Relaxed structures from a DFT study of Ni substituting for Co at the Σ5 (310)[001] symmetric tilt grain boundary in fluorite CoSi2

They can include metastable forms and reference structures, such as a clean host or a free molecule. Learned potentials proposed many of the starting structures, and made any amorphous part.

A bicrystal and its third vector (Co57NiSi116), relaxed in r2SCAN:
174
Lattice="10.6311 0 -0.0011 0 8.4046 -0.0007 -0.0025 -0.002 24.8303" pbc="T T T"
Co 2.725 0.781 0.03
Si 3.654 7.067 0.007
Co 8.015 0.845 0.066
Si 0.06 6.963 0.959
Si 1.295 2.665 1.147
Si 9.298 2.702 1.143
Si 6.72 2.5 1.175
Si 3.934 2.687 1.155
Co 5.467 6.504 1.216
Co 7.833 4.402 1.833
Si 4.039 0.043 1.969
Si 6.633 0.029 1.98
Si 9.234 0.232 1.965
Si 1.42 0.254 1.955
Co 2.625 4.322 1.967
Co 5.312 1.773 2.719
Co 10.605 1.849 2.804
Si 1.356 5.993 2.816
Si 9.259 5.997 2.779
Si 3.972 5.966 2.874
Si 6.678 6.004 3.004
Si 9.235 3.528 3.613
Co 2.654 7.715 3.633
Si 1.338 3.507 3.662
Si 3.982 3.471 3.665
Si 6.613 3.481 3.653
Co 8.001 7.723 3.671
Co 10.597 5.188 4.44
Si 1.316 0.986 4.491
Si 3.997 0.98 4.494
Si 6.622 0.973 4.498
Si 9.305 1.002 4.509
Co 5.303 5.147 4.555
Co 2.661 2.646 5.34
Co 7.946 2.662 5.318
Si 1.317 6.86 5.322
Si 3.979 6.862 5.336
Si 9.302 6.869 5.346
Si 6.637 6.872 5.372
Si 1.325 4.36 6.133
Co 5.305 0.147 6.197
Co 10.627 0.142 6.172
Si 3.967 4.325 6.208
Si 6.644 4.335 6.213
Si 9.285 4.353 6.151
Si 1.321 1.824 7.019
Si 9.285 1.829 7.015
Co 2.65 6.03 7.021
Co 7.972 6.036 7.031
Si 3.971 1.817 7.056
Si 6.639 1.827 7.059
Co 0.007 3.534 7.817
Si 1.324 7.711 7.833
Si 9.281 7.735 7.849
Co 5.311 3.521 7.909
Si 3.987 7.695 7.875
Si 6.619 7.693 7.89
Si 1.3 5.231 8.679
Si 3.935 5.17 8.708
Si 6.693 5.166 8.71
Si 9.343 5.24 8.667
Co 2.61 0.948 8.753
Co 7.962 0.963 8.76
Si 1.302 2.683 9.507
Si 3.91 2.703 9.494
Si 9.302 2.666 9.451
Si 6.668 2.73 9.6
Co 5.312 6.795 9.632
Co 10.627 7.019 9.562
Si 3.984 0.107 10.342
Si 6.607 0.11 10.381
Co 2.552 4.354 10.446
Co 8.152 4.365 10.383
Si 1.283 0.29 10.558
Si 9.282 0.278 10.555
Co 5.201 1.86 11.143
Si 1.381 6.216 11.115
Si 9.219 6.235 11.125
Si 6.701 5.923 11.186
Si 3.902 6.059 11.181
Co 10.559 2.104 11.291
Co 0.004 4.666 11.962
Si 4.183 3.746 12.205
Si 1.746 3.103 12.345
Ni 6.554 3.665 12.25
Si 3.399 1.252 12.393
Si 6.987 1.345 12.427
Si 8.833 3.223 12.397
Co 2.621 7.559 12.488
Co 7.91 7.626 12.459
Si 10.571 1.429 13.371
Co 5.174 1.915 13.636
Si 1.323 5.692 13.558
Si 9.325 5.729 13.563
Si 6.703 5.769 13.579
Si 3.915 5.897 13.588
Co 2.795 4 14.247
Co 7.972 4.076 14.377
Si 9.208 8.145 14.381
Si 1.391 8.161 14.384
Si 3.996 8.378 14.399
Si 6.591 8.37 14.392
Co 5.31 6.636 15.14
Si 1.366 2.404 15.19
Si 9.261 2.407 15.225
Co 0.016 6.542 15.222
Si 6.647 2.431 15.321
Si 3.951 2.401 15.425
Si 1.391 4.871 16.032
Co 2.624 0.68 16.084
Co 7.973 0.686 16.061
Si 4.011 4.924 16.072
Si 6.63 4.931 16.087
Si 9.274 4.891 16.074
Co 0.021 3.213 16.846
Si 1.318 7.399 16.924
Si 4 7.43 16.921
Si 6.625 7.423 16.916
Si 9.31 7.414 16.913
Co 5.314 3.256 16.99
Si 9.307 1.542 17.743
Co 2.678 5.739 17.737
Si 1.32 1.533 17.758
Si 3.984 1.528 17.792
Si 6.643 1.542 17.764
Co 7.958 5.754 17.755
Si 9.297 4.041 18.544
Si 1.334 4.047 18.565
Si 3.976 4.072 18.643
Si 6.649 4.085 18.637
Co 0.002 8.26 18.591
Co 5.318 8.257 18.618
Co 2.648 2.364 19.445
Co 7.972 2.379 19.442
Si 1.34 6.571 19.434
Si 9.3 6.578 19.434
Si 3.983 6.576 19.481
Si 6.654 6.588 19.478
Si 9.296 0.694 20.239
Co 10.61 4.866 20.228
Si 1.351 0.661 20.267
Si 4.002 0.709 20.312
Si 6.636 0.71 20.299
Co 5.307 4.891 20.347
Si 1.271 3.155 21.08
Si 3.918 3.238 21.126
Si 6.687 3.238 21.13
Si 9.324 3.169 21.102
Co 2.666 7.431 21.188
Co 8.022 7.46 21.173
Si 1.312 5.737 21.861
Si 6.728 5.703 21.914
Si 9.326 5.718 21.926
Co 10.623 1.361 21.975
Co 5.308 1.618 22.05
Si 3.953 5.653 22.071
Co 2.448 4.034 22.793
Si 4.023 8.307 22.798
Si 6.65 8.31 22.768
Co 8.07 4.05 22.867
Si 1.348 8.115 22.987
Si 9.344 8.102 22.994
Si 1.397 2.167 23.533
Si 9.246 2.181 23.525
Si 6.725 2.344 23.598
Si 3.928 2.53 23.605
Co 5.442 6.557 23.557
Co 0.071 6.284 23.714
Co 10.601 3.73 24.383
Si 6.371 4.631 24.639
Co 4.034 4.782 24.656
Si 1.792 5.146 24.806
Si 8.864 5.3 24.759
Si 7.24 7.144 24.808
